Calculated properties

crystal & space group & case & functional & remark & result \\
\hline
O1 Zn1 & - & Mn atom occupying a Zn lattice site, charge +1, spin 2, about Cs symmetry, nucleus: Zn with 4 O at 1.95 to 2.00 Å, 3.28 Å from the atom with the most spin & DD-PBE0 on HSE06 geometries & the isotropic part lacks core polarization & isotropic ⁶⁷Zn hyperfine coupling a 1.26 MHz; axial ⁶⁷Zn hyperfine coupling b (A∥ = a + 2b) 0.18 MHz \\
amorphous AlOF & - & reaction AlI* + 2 F* → Al vacancy + AlF2I(g) at a top Al atom (originally bonded to 4 F and 2 O), in a rebuilt form of the surface, 1.39 nm² cell & HSE06-D3(BJ)//r²SCAN+rVV10 & not checked against measurements; one site of one small amorphous model & desorption energy of the etch product 5.45 eV \\
gas-phase reaction Ge2H6 + NH3 → GeH3(NH2) + GeH4 & - & - & transition-state theory on r²SCAN-D4//PBE0-D3(BJ) & not checked against measurements; the barrier from the reactants' complex may be much higher & log10 of the rate per molecule in s⁻¹ under 100 Pa of the co-reactant (200 °C) -15.6; log10 of the rate per molecule in s⁻¹ under 100 Pa of the co-reactant (300 °C) -12.2; log10 of the rate per molecule in s⁻¹ under 100 Pa of the co-reactant (400 °C) -9.8 \\
a (110) superlattice of rutile TiO2 and SiO2 & - & 3 and 1 cation planes in turn, stress-free, space group Pmma & HSE06 on r²SCAN+rVV10 geometries & not checked against measurements; functionals give different space groups & calculated band gap 2.90 eV \\
the gas-phase oxidative addition Rh(acac) + HI → RhH(acac)I & - & acac: acetylacetonate & r²SCAN-D4//ωB97X-D3(BJ) & the same calculation in ωB97M-V missed its lab check on transition metals' reaction enthalpies; a ground state's spin is unsure & reaction enthalpy at 298 K -239.2 kJ/mol \\
cubic diamond (C) & - & complex of interstitial C and interstitial C, charge +1, spin 1/2, about C2h symmetry, nucleus: C with 3 C at 1.33 to 1.35 Å, part of the defect and with the most spin, mean of 2 alike & DFT-HSE06 & - & principal ¹³C hyperfine value (smallest in size) -15.2 MHz; principal ¹³C hyperfine value (middle in size) -19.5 MHz; principal ¹³C hyperfine value (largest in size) 91.7 MHz; core-polarization part of the isotropic ¹³C hyperfine coupling -41.5 MHz \\
As-doped Si$_{3}$Ge (P-4m2, 2.08% of Si sites substituted, 7.5×10²⁰ cm⁻³) & - & ordered alloy, periodic array of neutral dopants, site beside 2 Si and 2 Ge, at the undoped r2SCAN lattice, site symmetry mm2, no spin-orbit coupling & TASK on r²SCAN geometries & the same calculation in HSE06 missed its lab check; another form is close in energy, and other methods may prefer it; the sampled k-points may miss some valleys & Fermi level above the valence band edge 1.182 eV; optical effective mass of the electrons 0.444 m_e; unscreened plasma energy 1.53 eV \\
polar orthorhombic (Pca21) Hf0.5Zr0.5O2 with Sn on 6.25% of the cation sites and uncompensated vacancies on 3.12% of the O sites & - & stress-free, one quasi-random Hf15Zr15Sn2O62 cell, uniform polarization reversal through the tetragonal structure & HSE06 on r²SCAN+rVV10 geometries & the tetragonal structure is distorted & calculated band gap (at the transition state) 3.73 eV \\
gaseous Ag(Me-amd) & - & name: (N,N'-dimethylacetamidinato)silver & binary-encounter-Bethe (BEB) theory on Hartree-Fock orbitals with an ωB97M-V threshold & not checked against measurements; Hartree-Fock's electronic state may differ from DFT's & total electron-impact ionization cross section at 50 eV 19.1 Å²; total electron-impact ionization cross section at 70 eV 20.4 Å²; total electron-impact ionization cross section at 100 eV 20.1 Å²; total electron-impact ionization cross section at 200 eV 16.3 Å²; total electron-impact ionization cross section at 500 eV 9.82 Å²; total electron-impact ionization cross section at 1000 eV 6.02 Å² \\
polar Pca2₁ phase of ZrO$_{2}$ with 6.25 cat.% Ce & - & (001) layer under equibiaxial strain of -2%, one Zr$_{30}$Ce$_{2}$O$_{64}$ special quasi-random cell, domain-wall-free switching through Pbcm with oxygen displaced across the cation layers & HSE06 on r²SCAN+rVV10 geometries & not checked against measurements & switching barrier 141.7 meV per formula unit \\
monoclinic HfO2 & P21/c & interstitial Au, charge 0, spin 1/2, about C1 symmetry, nucleus: O with 4 Hf at 2.13 to 2.33 Å, 2.95 Å from the atom with the most spin & DD-PBE0 on HSE06 geometries & this charge is never the stable one & isotropic ¹⁷O hyperfine coupling a -12.2 MHz; axial ¹⁷O hyperfine coupling b (A∥ = a + 2b) -5.06 MHz; net spin on the atom (in its Voronoi cell) 0.041 electrons \\
C–Ge pair (neutral atoms, isolated) & - & most stable electronic state found, plus sign indicates excess positive charge on the Ge side & scalar-relativistic r²SCAN & - & dipole moment (0.125 Å apart) -1.35 D; dipole moment (0.15 Å apart) -0.87 D; dipole moment (0.2 Å apart) 0.42 D; dipole moment (0.25 Å apart) 1.55 D; dipole moment (0.3 Å apart) 2.59 D; dipole moment (0.35 Å apart) 3.45 D \\
Cu(C$_{3}$H$_{3}$NS)(H$_{2}$O)$_{5}$²⁺ (aq) & - & octahedral, doublet, ligand bound by 1 ring N; ligand, in any protonation state: thiazole & B3LYP-D4/C-PCM with no outer waters & - & O-H bond length of the most positive H 0.972 Å; zero-point energy 469.5 kJ/mol; coordination number of Cu 6 \\
α-quartz SiO$_{2}$ & - & complex of a F atom occupying an O lattice site and an O monovacancy, defect charge 0, C1 point symmetry & RPBE at r²SCAN's lattice & - & bond length F-Si (at the defect) 1.603 Å \\
gaseous [FeCl2]2 & - & - & PBE0-D3(BJ) & a ground state's spin is unsure & dipole moment 0.04 D; HOMO energy -8.15 eV; calculated HOMO-LUMO gap 4.96 eV; zero-point energy 14.7 kJ/mol; standard entropy at 298 K 416 J/(mol K); harmonic wavenumber of the strongest infrared band 440 cm-1 \\
Σ9 (221)[1-10] symmetric tilt grain boundary in bcc W & - & - & DFT-r2SCAN & - & shortest W-W distance 2.50 Å \\
Au1 Pb3 & #121 & structure optimized with r2SCAN & r²SCAN + Boltzmann transport with a constant mean free path & this method missed its lab check; a component's sign depends on the scattering that is assumed; the bands' parts of the mean Hall coefficient nearly cancel, so unequal scattering could change even its sign & ordinary weak-field Hall coefficient at 295 K (negative if electron-like) (field along a) 1.08 ×10⁻¹⁰ m³/C; ordinary weak-field Hall coefficient at 295 K (negative if electron-like) (field along c) -0.456 ×10⁻¹⁰ m³/C; ordinary weak-field Hall coefficient at 295 K (negative if electron-like) (averaged over directions) 0.571 ×10⁻¹⁰ m³/C \\
O-loss channel forming TiCl⁻ in DEA to gaseous TiOCl & - & - & B2GP-PLYP-D3(BJ)//ωB97X-D3(BJ) & not checked against measurements & thermochemical threshold energy at 0 K 6.03 eV \\
Cu_6 on single-layer MoSe$_{2}$ & - & lowest-energy geometry found, no chemical reaction with the support & rev-vdW-DF2 & the same calculation in r2SCAN+rVV10 missed its lab check & binding energy per atom against isolated adatoms (positive if bound) 1.04 eV; energy to detach one atom as an isolated adatom 1.82 eV; energy per atom relative to the bulk metal 1.31 eV; binding energy per atom against free atoms (positive if bound) 2.29 eV; energy to split into adsorbed clusters of 4 and 2 atoms 2.20 eV; energy to split into adsorbed clusters of 3 and 3 atoms 2.46 eV \\
single HF molecule on a free-standing h-BN monolayer with a pore formed by removing one six-membered ring and passivating each of the 6 edge atoms with one H & - & - & rev-vdW-DF2 on r²SCAN+rVV10 geometries & r2SCAN+rVV10 missed its lab check on the few such cases measured & adsorption energy (in its physisorption well, negative if bound) -0.280 eV \\
the gas-phase dissociative ionization e⁻ + FeOF2 → FeOF + F⁺ + 2 e⁻ & - & - & r²SCAN-D4//ωB97X-D3(BJ) & not checked against measurements; the double hybrid and the other functionals disagree; a ground state's spin is unsure & thermochemical threshold energy at 0 K 21.58 eV \\
gaseous InF3(NHMe2) & - & name: (dimethylamine)trifluoroindium & ωB97M-V//ωB97X-D3(BJ) & - & N 2p share of the orbital emptied by vertical ionization 49 %; F 2p share of the orbital emptied by vertical ionization 20 %; H 1s share of the orbital emptied by vertical ionization 15 %; C 2p share of the orbital emptied by vertical ionization 9 %; root-mean-square radius of the orbital emptied by vertical ionization 1.9 Å \\
Sn/Rh(111) surface alloy with 0.25 ML Sn in the top layer & - & - & DFT-PBEsol & the added element's arrangement is assumed & work function 4.86 eV \\
amorphous phase of In-Ga-Zn-O with 5:1:3 cation stoichiometry & - & O atom (bonded to 1 Ga and 2 Zn; 1.67 Å from the defect) at interstitial H (charge -1; as a hydroxyl; nearest metals Ga at 2.4 Å, Ga at 2.5 Å, In at 2.6 Å, Zn at 3.0 Å and In at 3.1 Å) & HSE06 on r²SCAN geometries & such values missed their lab check; a learned potential made the glass; it may ionize in a larger cell; metals trap two of the electrons, and in HSE06 such forms are almost never as stable as charge +1; includes a lasting rearrangement of the glass & quadrupole coupling C_Q of ¹⁷O -3.16 MHz \\